DFT results

According to DFT-PBE, ordered Si0.125Ge0.875 [P-43m] has a ΔE_mix vs. Fd-3m Si and Fd-3m Ge of 13.95 meV per atom.